DFT results

FMnO3Sr2 (space group P4/nmm) was studied in r2SCAN+U (remark: without LO-TO splitting), where its highest zone-center phonon equals 589 cm-1. Within r2SCAN+U and HSE06, CoO6RhSr (space group P1) (remark: signs depend on the cell's orientation) is found to have a piezoelectric stress coefficient (e21) of -0.01 C/m², a piezoelectric stress coefficient (e22) of -0.12 C/m², a piezoelectric stress coefficient (e23) of -0.05 C/m², a piezoelectric stress coefficient (e24) of 0.01 C/m², a piezoelectric stress coefficient (e25) of 0.20 C/m² and a piezoelectric stress coefficient (e26) of 0.08 C/m². Within r2SCAN, BCrNO (space group Pmc2_1) (at 600 K) is found to have a median free path (heat carriers) of 7.9 nm, a median speed (heat carriers) of 4.2 km/s and a median lifetime (heat carriers) of 1.9 ps. Nb2O5 (space group P2_1/m) (at 300 K) was studied in r2SCAN+rVV10, where its median speed (heat carriers along the best direction) equals 2.9 km/s and its median lifetime (heat carriers along the best direction) equals 4.5 ps. CaIn2O4 (space group Fd-3m) (at 600 K) was studied in r2SCAN, where its cubic forces at classical thermal displacements percent of harmonic equals 24, its four phonon percent of heat carrying phonons scattering equals 8 and its tunnelling percent of conductivity equals 9. CrGeSe3 (space group R-3) (at 300 K) was studied in r2SCAN+rVV10, where its lattice thermal conductivity equals 14 W/(m K), its isotopically pure lattice thermal conductivity equals 14 W/(m K), its lattice thermal conductivity in 100 nm grains equals 5.9 W/(m K), its lattice thermal diffusivity equals 7.9 mm²/s, its isochoric heat capacity equals 1.72 MJ/(m³ K) and its heat capacity weighted anharmonic linewidth percent of frequency equals 0.67. Positive charge carriers (holes) in Ba2GaLiS4 (space group P2_1/m) was studied in HSE06 + SOC, where its Seebeck coefficient at 300 K (doping 1e+18 per cm³) equals 534 μV/K, its Seebeck coefficient at 300 K (doping 1e+19 per cm³) equals 338 μV/K, its Seebeck coefficient at 300 K (doping 1e+20 per cm³) equals 158 μV/K and its Seebeck coefficient at 300 K (doping 1e+21 per cm³) equals 35 μV/K. Within r2SCAN, beta-Mg24Y5 is found to have a highest phonon frequency of 287 cm-1, a mean phonon frequency of 168 cm-1, a Debye temperature of the mean phonon frequency of 323 K, a widest phonon gap of 28 cm-1, a zero point energy of 31.3 meV/atom and an isochoric specific heat at 298 K of 0.662 J/(g K). Within r2SCAN + SOC, conduction electrons in Cr2O8PbRb2 (space group R-3m) is found to have a Seebeck coefficient at 900 K (doping 1e+18 per cm³) of -714 μV/K, a Seebeck coefficient at 900 K (doping 1e+19 per cm³) of -516 μV/K, a Seebeck coefficient at 900 K (doping 1e+20 per cm³) of -318 μV/K and a Seebeck coefficient at 900 K (doping 1e+21 per cm³) of -132 μV/K. Ca2MgPt2 (space group Immm) was studied in r2SCAN, where its resistivity at 300 K (a) equals 8.2 μΩ cm, its resistivity at 300 K (b) equals 8.4 μΩ cm and its resistivity at 300 K (c) equals 13 μΩ cm. Within r2SCAN, AgCu4Gd (space group F-43m) is found to have a highest phonon frequency of 268 cm-1, a mean phonon frequency of 138 cm-1, a Debye temperature of the mean phonon frequency of 265 K, a widest phonon gap of 8 cm-1, a zero point energy of 25.7 meV/atom and an isochoric specific heat at 298 K of 0.277 J/(g K). Ba5Bi2OSe (space group P4/mmm) was studied in HSE06, where its electronic permittivity equals 7.62, its refractive index equals 2.76, its birefringence equals 0.108, its reflectance below the gap equals 0.219 and its electronic polarisability equals 55.4 Å³ per formula unit.